Crystal  System  Functional  Remark  Result
isolated system of one neutral gallium atom and one neutral technetium atom  lowest electronic state found, relative to the separated-atom limit  scalar-relativistic Hartree-Fock  not checked against measurements  interaction energy at a separation of 1.3 Å 43.04 eV; interaction energy at a separation of 1.4 Å 28.18 eV; interaction energy at a separation of 1.5 Å 18.50 eV; interaction energy at a separation of 1.6 Å 12.15 eV; interaction energy at a separation of 1.8 Å 5.168 eV; interaction energy at a separation of 2 Å 2.091 eV
isolated neutral B–B atom pair  lowest electronic state found, relative to the separated-atom limit  scalar-relativistic PBE0  not checked against measurements  interaction energy at a separation of 0.25 Å 444.2 eV; interaction energy at a separation of 0.3 Å 297.3 eV; interaction energy at a separation of 0.35 Å 206.1 eV; interaction energy at a separation of 0.4 Å 147.8 eV; interaction energy at a separation of 0.45 Å 109.5 eV; interaction energy at a separation of 0.5 Å 83.46 eV
isolated system of one neutral vanadium atom and one neutral lanthanum atom  lowest electronic state found, relative to the separated-atom limit  scalar-relativistic Hartree-Fock  not checked against measurements  interaction energy at a separation of 1.3 Å 48.58 eV; interaction energy at a separation of 1.4 Å 32.87 eV; interaction energy at a separation of 1.5 Å 22.58 eV; interaction energy at a separation of 1.6 Å 15.77 eV; interaction energy at a separation of 1.8 Å 7.729 eV; interaction energy at a separation of 2 Å 4.016 eV
isolated system of one neutral molybdenum atom and one neutral tantalum atom  lowest electronic state found, relative to the separated-atom limit  scalar-relativistic LDA  not checked against measurements; lacks spin-orbit coupling, which matters here  interaction energy at a separation of 1.1 Å 121.2 eV; interaction energy at a separation of 1.2 Å 70.07 eV; interaction energy at a separation of 1.3 Å 38.72 eV; interaction energy at a separation of 1.4 Å 19.43 eV; interaction energy at a separation of 1.5 Å 7.743 eV; interaction energy at a separation of 1.6 Å 0.928 eV
isolated system of one neutral hafnium atom and one neutral platinum atom  lowest electronic state found, relative to the separated-atom limit  scalar-relativistic PBE0  not checked against measurements; lacks spin-orbit coupling, which matters here  interaction energy at a separation of 1.8 Å -0.216 eV; interaction energy at a separation of 2 Å -4.093 eV
an isolated pair of neutral Mg and Al atoms  lowest electronic state found, relative to the separate atoms  scalar-relativistic CCSD(T)  not checked against measurements  interaction energy at a separation of 1.4 Å 12.69 eV; interaction energy at a separation of 1.5 Å 9.678 eV; interaction energy at a separation of 1.6 Å 7.343 eV; interaction energy at a separation of 1.8 Å 4.139 eV; interaction energy at a separation of 2 Å 2.058 eV; interaction energy at a separation of 2.2 Å 0.767 eV
an isolated pair of neutral O and F atoms  lowest electronic state found, relative to the separate atoms  scalar-relativistic Hartree-Fock  not checked against measurements  interaction energy at a separation of 0.3 Å 771.8 eV; interaction energy at a separation of 0.35 Å 535.3 eV; interaction energy at a separation of 0.4 Å 374.6 eV; interaction energy at a separation of 0.45 Å 265.3 eV; interaction energy at a separation of 0.5 Å 189.0 eV; interaction energy at a separation of 0.6 Å 96.09 eV
isolated system of one neutral tungsten atom and one neutral bismuth atom  lowest electronic state found, relative to the separated-atom limit  scalar-relativistic ωB97M-V  not checked against measurements; lacks spin-orbit coupling, which matters here  interaction energy at a separation of 1.2 Å 152.6 eV; interaction energy at a separation of 1.3 Å 101.6 eV; interaction energy at a separation of 1.4 Å 67.75 eV; interaction energy at a separation of 1.5 Å 45.37 eV; interaction energy at a separation of 1.6 Å 29.55 eV; interaction energy at a separation of 1.8 Å 11.35 eV
isolated system of one neutral tantalum atom and one neutral thallium atom  lowest electronic state found, relative to the separated-atom limit  scalar-relativistic PBE0  not checked against measurements; lacks spin-orbit coupling, which matters here  interaction energy at a separation of 1.2 Å 137.4 eV; interaction energy at a separation of 1.3 Å 90.60 eV; interaction energy at a separation of 1.4 Å 60.29 eV; interaction energy at a separation of 1.5 Å 40.29 eV; interaction energy at a separation of 1.6 Å 26.93 eV; interaction energy at a separation of 1.8 Å 11.81 eV
isolated system of one neutral bromine atom and one neutral rhodium atom  lowest electronic state found, relative to the separated-atom limit  scalar-relativistic r²SCAN  not checked against measurements  interaction energy at a separation of 1.5 Å 14.58 eV; interaction energy at a separation of 1.6 Å 7.778 eV; interaction energy at a separation of 1.8 Å 0.642 eV; interaction energy at a separation of 2 Å -2.118 eV; interaction energy at a separation of 2.2 Å -3.145 eV
isolated system of one neutral beryllium atom and one neutral silicon atom  lowest electronic state found, relative to the separated-atom limit  scalar-relativistic CCSD(T)  not checked against measurements  interaction energy at a separation of 0.6 Å 111.6 eV; interaction energy at a separation of 0.7 Å 69.11 eV; interaction energy at a separation of 0.8 Å 45.51 eV; interaction energy at a separation of 0.9 Å 31.46 eV; interaction energy at a separation of 1 Å 22.38 eV; interaction energy at a separation of 1.1 Å 16.07 eV
an isolated pair of neutral Nb and Cd atoms  lowest electronic state found, relative to the separate atoms  scalar-relativistic Hartree-Fock  not checked against measurements  interaction energy at a separation of 1.3 Å 65.29 eV; interaction energy at a separation of 1.4 Å 45.26 eV; interaction energy at a separation of 1.5 Å 31.69 eV; interaction energy at a separation of 1.6 Å 22.37 eV; interaction energy at a separation of 1.8 Å 11.40 eV; interaction energy at a separation of 2 Å 5.918 eV
isolated system of one neutral hydrogen atom and one neutral copper atom  lowest electronic state found, relative to the separated-atom limit  scalar-relativistic ωB97M-V  not checked against measurements  interaction energy at a separation of 0.05 Å 5742.6 eV; interaction energy at a separation of 0.07 Å 3616.5 eV; interaction energy at a separation of 0.1 Å 2130.2 eV; interaction energy at a separation of 0.125 Å 1496.3 eV; interaction energy at a separation of 0.15 Å 1101.9 eV; interaction energy at a separation of 0.2 Å 644.8 eV
isolated system of one neutral lithium atom and one neutral strontium atom  lowest electronic state found, relative to the separated-atom limit  scalar-relativistic LDA  not checked against measurements  interaction energy at a separation of 1.4 Å 8.606 eV; interaction energy at a separation of 1.5 Å 6.351 eV; interaction energy at a separation of 1.6 Å 4.819 eV; interaction energy at a separation of 1.8 Å 2.978 eV; interaction energy at a separation of 2 Å 1.915 eV; interaction energy at a separation of 2.2 Å 1.201 eV
isolated system of one neutral helium atom and one neutral bismuth atom  lowest electronic state found, relative to the separated-atom limit  scalar-relativistic PBE0  not checked against measurements  interaction energy at a separation of 0.35 Å 779.2 eV; interaction energy at a separation of 0.4 Å 553.8 eV; interaction energy at a separation of 0.45 Å 402.9 eV; interaction energy at a separation of 0.5 Å 299.8 eV
an isolated pair of neutral Mg and Ir atoms  lowest electronic state found, relative to the separate atoms  scalar-relativistic MP2  not checked against measurements; lacks spin-orbit coupling, which matters here  interaction energy at a separation of 1.5 Å 11.51 eV; interaction energy at a separation of 1.6 Å 7.162 eV; interaction energy at a separation of 2 Å 0.273 eV; interaction energy at a separation of 2.2 Å -0.982 eV
isolated system of one neutral chromium atom and one neutral gallium atom  lowest electronic state found, relative to the separated-atom limit  scalar-relativistic Hartree-Fock  not checked against measurements  interaction energy at a separation of 1.2 Å 43.95 eV; interaction energy at a separation of 1.3 Å 29.09 eV; interaction energy at a separation of 1.4 Å 19.68 eV; interaction energy at a separation of 1.5 Å 13.55 eV; interaction energy at a separation of 1.6 Å 9.386 eV; interaction energy at a separation of 1.8 Å 4.527 eV
isolated system of one neutral cobalt atom and one neutral technetium atom  lowest electronic state found, relative to the separated-atom limit  scalar-relativistic CCSD(T)  not checked against measurements  interaction energy at a separation of 1.6 Å 3.081 eV
an isolated pair of neutral Sc and Sr atoms  lowest electronic state found, relative to the separate atoms  scalar-relativistic Hartree-Fock  not checked against measurements  interaction energy at a separation of 2 Å 5.939 eV; interaction energy at a separation of 2.2 Å 3.729 eV; interaction energy at a separation of 2.4 Å 2.436 eV; interaction energy at a separation of 2.6 Å 1.594 eV; interaction energy at a separation of 2.8 Å 1.014 eV; interaction energy at a separation of 3 Å 0.640 eV
isolated system of one neutral calcium atom and one neutral titanium atom  lowest electronic state found, relative to the separated-atom limit  scalar-relativistic LDA  not checked against measurements  interaction energy at a separation of 0.5 Å 894.7 eV; interaction energy at a separation of 0.6 Å 528.3 eV; interaction energy at a separation of 0.7 Å 312.5 eV; interaction energy at a separation of 0.8 Å 183.5 eV; interaction energy at a separation of 0.9 Å 114.8 eV; interaction energy at a separation of 1 Å 75.69 eV
isolated system of one neutral sulfur atom and one neutral iron atom  lowest electronic state found, relative to the separated-atom limit  scalar-relativistic LDA  not checked against measurements  interaction energy at a separation of 1.8 Å -4.826 eV
an isolated pair of neutral Se and Os atoms  lowest electronic state found, relative to the separate atoms  scalar-relativistic ωB97M-V  not checked against measurements; lacks spin-orbit coupling, which matters here  interaction energy at a separation of 1.1 Å 127.2 eV; interaction energy at a separation of 1.2 Å 78.71 eV; interaction energy at a separation of 1.3 Å 48.07 eV; interaction energy at a separation of 1.4 Å 28.61 eV; interaction energy at a separation of 1.5 Å 16.19 eV; interaction energy at a separation of 1.6 Å 8.325 eV
isolated system of one neutral nitrogen atom and one neutral lead atom  lowest electronic state found, relative to the separated-atom limit  scalar-relativistic PBE0  not checked against measurements; lacks spin-orbit coupling, which matters here  interaction energy at a separation of 1.4 Å 7.608 eV; interaction energy at a separation of 1.5 Å 3.137 eV; interaction energy at a separation of 1.6 Å 0.456 eV; interaction energy at a separation of 1.8 Å -1.795 eV; interaction energy at a separation of 2 Å -2.206 eV
isolated system of one neutral niobium atom and one neutral mercury atom  lowest electronic state found, relative to the separated-atom limit  scalar-relativistic MP2  not checked against measurements  interaction energy at a separation of 1.4 Å 49.36 eV; interaction energy at a separation of 1.5 Å 33.13 eV; interaction energy at a separation of 1.6 Å 22.24 eV; interaction energy at a separation of 1.8 Å 9.879 eV; interaction energy at a separation of 2 Å 4.093 eV; interaction energy at a separation of 2.2 Å 1.409 eV
isolated system of one neutral indium atom and one neutral tantalum atom  lowest electronic state found, relative to the separated-atom limit  scalar-relativistic r²SCAN  not checked against measurements  interaction energy at a separation of 0.4 Å 7961.8 eV; interaction energy at a separation of 0.45 Å 5485.4 eV; interaction energy at a separation of 0.5 Å 3883.7 eV; interaction energy at a separation of 0.6 Å 2102.3 eV; interaction energy at a separation of 0.7 Å 1202.7 eV; interaction energy at a separation of 0.8 Å 704.8 eV
isolated system of one neutral cadmium atom and one neutral rhenium atom  lowest electronic state found, relative to the separated-atom limit  scalar-relativistic MP2  not checked against measurements; lacks spin-orbit coupling, which matters here  interaction energy at a separation of 1.8 Å 11.60 eV; interaction energy at a separation of 2 Å 5.383 eV; interaction energy at a separation of 2.2 Å 2.502 eV; interaction energy at a separation of 2.6 Å 0.523 eV; interaction energy at a separation of 2.8 Å 0.109 eV
an isolated pair of neutral Si and Tl atoms  lowest electronic state found, relative to the separate atoms  scalar-relativistic PBE0  not checked against measurements; lacks spin-orbit coupling, which matters here  interaction energy at a separation of 1.6 Å 9.972 eV; interaction energy at a separation of 1.8 Å 3.395 eV; interaction energy at a separation of 2 Å 0.360 eV; interaction energy at a separation of 2.2 Å -1.317 eV; interaction energy at a separation of 2.4 Å -2.027 eV
isolated system of one neutral rhodium atom and one neutral silver atom  lowest electronic state found, relative to the separated-atom limit  scalar-relativistic LDA  not checked against measurements  interaction energy at a separation of 0.8 Å 568.0 eV; interaction energy at a separation of 0.9 Å 340.3 eV; interaction energy at a separation of 1 Å 212.0 eV; interaction energy at a separation of 1.1 Å 135.5 eV; interaction energy at a separation of 1.2 Å 86.73 eV; interaction energy at a separation of 1.3 Å 54.96 eV
isolated system of one neutral scandium atom and one neutral copper atom  lowest electronic state found, relative to the separated-atom limit  scalar-relativistic LDA  not checked against measurements  interaction energy at a separation of 1.8 Å -0.743 eV; interaction energy at a separation of 2 Å -1.950 eV; interaction energy at a separation of 2.2 Å -2.402 eV
isolated system of one neutral iron atom and one neutral lanthanum atom  lowest electronic state found, relative to the separated-atom limit  scalar-relativistic PBE0  not checked against measurements  interaction energy at a separation of 0.7 Å 660.2 eV; interaction energy at a separation of 0.8 Å 388.8 eV; interaction energy at a separation of 0.9 Å 227.2 eV; interaction energy at a separation of 1 Å 133.0 eV; interaction energy at a separation of 1.1 Å 78.21 eV; interaction energy at a separation of 1.2 Å 45.78 eV
isolated system of one neutral nickel atom and one neutral lead atom  lowest electronic state found, relative to the separated-atom limit  scalar-relativistic MP2  not checked against measurements; lacks spin-orbit coupling, which matters here; less sure, as one determinant describes the pair poorly  interaction energy at a separation of 1.2 Å 76.31 eV; interaction energy at a separation of 1.3 Å 48.52 eV; interaction energy at a separation of 1.4 Å 28.95 eV; interaction energy at a separation of 2.2 Å -1.598 eV
isolated system of one neutral krypton atom and one neutral osmium atom  lowest electronic state found, relative to the separated-atom limit  scalar-relativistic r²SCAN  not checked against measurements  interaction energy at a separation of 0.8 Å 576.7 eV; interaction energy at a separation of 0.9 Å 358.0 eV; interaction energy at a separation of 1 Å 225.6 eV